niobium hemicarbide (Nb2C) (space group P-3m1); r²SCAN; rms displacement along one axis at 298 K (Nb): 0.053 Å; rms displacement along one axis at 298 K (C): 0.061 Å
Ca2YNbO6 (space group P21/c); r²SCAN; rms displacement along one axis at 298 K (Ca): 0.090 Å; rms displacement along one axis at 298 K (Y): 0.067 Å; rms displacement along one axis at 298 K (Nb): 0.059 Å; rms displacement along one axis at 298 K (O): 0.090 Å
TaMoN (space group P4/nmm); r²SCAN; rms displacement along one axis at 298 K (Ta): 0.048 Å; rms displacement along one axis at 298 K (Mo): 0.045 Å; rms displacement along one axis at 298 K (N): 0.058 Å
Ba3Nb2MoO9 (barium niobium molybdenum oxide) (space group P-3m1); r2SCAN+U; rms displacement along one axis at 298 K (Ba): 0.077 Å; rms displacement along one axis at 298 K (Nb): 0.053 Å; rms displacement along one axis at 298 K (Mo): 0.051 Å; rms displacement along one axis at 298 K (O): 0.080 Å
Y2MnS4 (space group Fd-3m); r²SCAN; rms displacement along one axis at 298 K (Y): 0.095 Å; rms displacement along one axis at 298 K (Mn): 0.101 Å; rms displacement along one axis at 298 K (S): 0.097 Å
Li3SrMnN3 (lithium strontium manganese nitride) (space group R-3); r²SCAN; rms displacement along one axis at 298 K (Li): 0.103 Å; rms displacement along one axis at 298 K (Sr): 0.081 Å; rms displacement along one axis at 298 K (Mn): 0.063 Å; rms displacement along one axis at 298 K (N): 0.081 Å
HfTi2S6 (hafnium titanium sulfide) (space group P-31m); r2SCAN+rVV10; rms displacement along one axis at 298 K (Hf): 0.097 Å; rms displacement along one axis at 298 K (Ti): 0.107 Å; rms displacement along one axis at 298 K (S): 0.089 Å
Ba3Sb2 (space group P-3m1); r2SCAN+rVV10; rms displacement along one axis at 298 K (Ba): 0.138 Å; rms displacement along one axis at 298 K (Sb): 0.120 Å